Simulation summary

* In-substituted wurtzite GaN (25% cation-site substitution), stress-free, one quasi-random Ga36In12N48 cell: r²SCAN (remark: not checked against measurements) a 3.274 angstrom, c-axis length 5.314 angstrom
* gaseous SiCl3CH2CH3: ωB97X-D3(BJ) molecular dipole moment 2.16 D
* a-Si3N4 surface bearing 4.3 NH2 groups and 4.3 NH groups per nm², reaction [C5H7O2]* + Ru(chd)(CO)3 → [C5H7O2]Ru(chd)(CO)2* + CO (Ru(chd)(CO)3 = tricarbonyl(1,3-cyclohexadiene)ruthenium) at a full inhibitor layer of acetylacetone (enol) (bound by Hacac + NH2* → C5H7O2* + NH3; 3.4 per nm²), less one molecule per cell,, 1.16 nm² cell, gas at 10 Pa: transition-state theory on r2SCAN+rVV10 (remark: not checked against measurements; a lower path may exist; from a constrained structure, not a true saddle; its edge-sharing tetrahedra may be unusually reactive; one patch of a glass that a learned potential made; the separated products may be too high; the slab has a lower form; with estimated vibrations) base-10 logarithm of the per-site net rate in s⁻¹ at 150 °C, assuming no competing reactions -14.5, base-10 logarithm of the per-site net rate in s⁻¹ at 250 °C, assuming no competing reactions -11.9, base-10 logarithm of the per-site net rate in s⁻¹ at 350 °C, assuming no competing reactions -10.1
* O-vacancy defect near the SiO2–4H-SiC(11-20) interface, 3.0 Å into the amorphous SiO2 from interface 2, at a site bonded to 2 Si: HISS (remark: one site in one model; a metastable level in HSE06; the same calculation in HSE06 missed its lab check) thermodynamic charge-state transition energy (+2/+1) measured from the valence band top of 4H-SiC 1.05 eV
* Ge [No. 194], substitutional B on the Ge site at the I3 (T2) (0001) stacking fault, charge -1: r2SCAN (VASP) (remark: not checked against measurements) segregation energy at the site closest to the fault plane (negative = bound) -0.012 eV, minimum segregation energy among sites near the fault, negative if attractive -0.063 eV
* the reaction CH3C(C)O* → CH3CC* + O* on Si-terminated MnP-type RhSi(011) (axes b < a < c): optB88-vdW//rev-vdW-DF2 (remark: not checked against measurements) reaction energy at infinite separation of the adsorbed species 0.61 eV
* amorphous In-Zn oxide (In:Zn = 1:3), O atom (bonded to 1 In and 3 Zn; 3.51 Å from the defect) (the lower in shift of 2 such) at an O vacancy (charge +2; the missing O was bonded to 2 In and 2 Zn; nearest metals Zn at 1.8 Å, Zn at 2.4 Å, In at 2.6 Å, Zn at 2.6 Å and In at 2.7 Å): r²SCAN (remark: not checked against measurements; a learned potential made the glass; without the cell's charged background, about 0.2 eV higher per unit of positive charge; with the core hole its sign may differ) initial-state O 1s binding energy relative to the average for oxygen in the defect-free film -0.44 eV, O 1s binding energy shift without final-state effects, relative to the same atom in the absence of the defect 0.09 eV
* gas-phase reaction AlH2(NHtBu) → AlH2(NH2) + Me2C=CH2: transition-state theory on ωB97M(2)//PBE0-D3(BJ) (remark: not checked against measurements) log10 k_uni (s⁻¹) in the high-pressure limit at 200 °C -21.7, log10 k_uni (s⁻¹) in the high-pressure limit at 300 °C -15.5, log10 k_uni (s⁻¹) in the high-pressure limit at 400 °C -11.1
* α-cristobalite SiO2(101) surface with 4.9 Si-H groups per nm², reaction HfCl4 → HfCl3* + Cl* (opening one of the surface's Si-O bonds), 1.63 nm² cell: optB88-vdW//r2SCAN+rVV10 (remark: r2SCAN+rVV10 missed its lab check on barriers) reaction barrier from the adsorbed state 1.53 eV, E_TS relative to the separated reactants 1.02 eV
* (101)-oriented TiO2/GeO2 superlattice in the rutile structure, 2 and 1 cation planes in turn, stress-free, space group P21/c: r2SCAN+rVV10 (remark: not checked against measurements) avg. bond distance for Ti 1.943 angstrom, minimum bond length around Ti 1.861 angstrom, Ti effective coordination number 5.8, largest Ti displacement magnitude u_max from ideal positions 0.14 angstrom, avg. bond distance for Ge 1.900 angstrom, minimum bond length around Ge 1.870 angstrom
* a free-standing (111) film of 5 cation layers cut from polar orthorhombic (Pca21) ZrO2, polar axis c, with 2 H2O taken up on each face and 1 × (H⁺ taken off on the positive face and H⁺ added on the negative face) per 46 Å² cell: r2SCAN+rVV10 (remark: not checked against measurements) mean cation–anion bond length in cation layer 1 (numbered from the positively polarized face) 2.167 angstrom, mean cation–anion bond length in cation layer 2 (numbered from the positively polarized face) 2.150 angstrom, mean cation–anion bond length in cation layer 3 (numbered from the positively polarized face) 2.148 angstrom, mean cation–anion bond length in cation layer 4 (numbered from the positively polarized face) 2.147 angstrom, mean cation–anion bond length in cation layer 5 (numbered from the positively polarized face) 2.143 angstrom
* clean CoSi2(111) surface with Si–Co–Si trilayer termination, C atom (bonded to 3 H and O) of intact adsorbed MeOH, coverage 0.91 per nm²: PBEsol ΔSCF on r2SCAN+rVV10 geometries (remark: not checked against measurements) core-level C 1s binding-energy shift (relative to C bonded to 3 H and O in gaseous MeOH, after adding the adsorbate-free surface's work function) -0.67 eV
* BaF2 (barium fluoride) [No. 225], (110) cleavage, fluorite-type structure, cut between atomic planes 2.19 Å apart, with Ba and F outermost on both sides: r2SCAN+rVV10 on r2SCAN geometries (remark: not checked against measurements) relaxed work of separation W_sep in the 1×1 surface cell (both surfaces combined) 1.182 J m⁻², ideal work of separation W_sep to create two unrelaxed surfaces 1.345 J m⁻², critical stress σ_c for rigid cleavage, estimated at the r²SCAN peak-stress opening 8.36 GPa
* amorphous indium gallium zinc oxide with an atomic ratio of In:Ga:Zn = 2:1:2, Zn atom (bonded to 4 O; to 5 O without the defect; 2.87 Å from the defect) at interstitial H (charge +1; as a hydroxyl; nearest metals Ga at 2.3 Å, Zn at 2.5 Å, In at 2.5 Å, Ga at 2.6 Å and Zn at 2.9 Å): HSE06 on r2SCAN geometries (remark: such values missed their lab check; a learned potential made the glass) QCC C_Q for Zn-67 21.6 MHz
* an antiparallel bilayer of PtSe2 sliding from AbC AcB to AbC BaC stacking, under a vertical pressure of 2 GPa, sites lettered from the bottom, anions in capitals: r2SCAN+rVV10 (remark: not checked against measurements) monolayer 2D elastic constant C11 81.9 N/m, monolayer 2D elastic constant C12 22.9 N/m
* h-BN, O dopant on a N site (ON), at the measured lattice, charge 0, spin 1/2, about Cs symmetry, nucleus: N with 3 B at 1.44 to 1.45 Å, 3.7 Å from the atom with the most spin: r2SCAN on HSE06 geometries (remark: in a test radical the isotropic part was over 25% off the all-electron value) isotropic part of the nitrogen-14 hyperfine tensor 0.65 MHz, ¹⁴N dipolar HFCC A_dip (A∥ = A_iso + 2A_dip) 0.09 MHz